Formula, Symmetry, System, Functional, Remark, Energy of substitution [eV]
Ta5W4Mo, P4/mmm, "Zr substituting for Ta (site 3 of 3), 1 in 20", r²SCAN, -, 0.86
A15 Mo3Al, -, "Bi-on-Al substitution, substituted fraction x = 1/8", HSE, -, 2.79
ringwoodite (Mg2SiO4), -, "Mo_Mg, 1/16 substitution", r²SCAN, -, 5.06
In3Al3P5Sb, P3m1, "Ge substituting for Al (site 2 of 3), 1 in 12", r²SCAN, -, 1.86
Ga3Pt4Sr2As, "C222, no. 21", "Co_Pt (site 1 of 3), 1/12 substitution", PET-OMat-S (machine-learned potential), doubtful, 1.57
Tl2GeF6, "Fm-3m, no. 225", "Cl_F, 1/24 substitution", DFT-LDA, doubtful: it includes the strain energy of another functional's geometry, 2.08
BaRuO4, P21/c, "N substituting for O (site 4 of 4), 1 in 16", SevenNet-l3i5+D3(BJ) (machine-learned potential), -, 2.55
Ti4SiC2S, "P-6m2, no. 187", "B_C, 1/8 substitution", r²SCAN, -, 0.99
Hf7C3, "R-3m, no. 166", "Nb_Hf (site 2 of 4), 1/28 substitution", MS-B86bl, doubtful: it includes the strain energy of another functional's geometry, 0.41
BaSiO3, "P2_12_12_1, no. 19", "vanadium replacing silicon, 1/8 substitution", r2SCAN+rVV10, -, 1.64
Zn4Cd3Te7, "P1, no. 1", "As_Te (site 3 of 7), 1/14 substitution", HSE, -, 1.75
zinc blende ZnSe, -, "Ir_Zn, 1/16 substitution", MACE-MPA-0 (machine-learned potential), -, 3.23
CuPt7, "Fm-3m, no. 225", "Mg_Cu, 1/4 substitution", PET-OMat-S (machine-learned potential), -, -2.08
NbTa2Hf3N6, "P3m1, no. 156", "C_N (site 4 of 6), 1/24 substitution", MACE-MPA-0 (machine-learned potential), -, 1.40
tetragonal Pt2Si, -, "Cu_Si, 1/8 substitution", GGA-PBEsol, doubtful: the cell's symmetry or starting geometry may have kept it from a lower structure, 1.74
SrVCoP2, I-4m2, "Cu substituting for Co, 1 in 5", MACE-MPA-0 (machine-learned potential), -, 0.49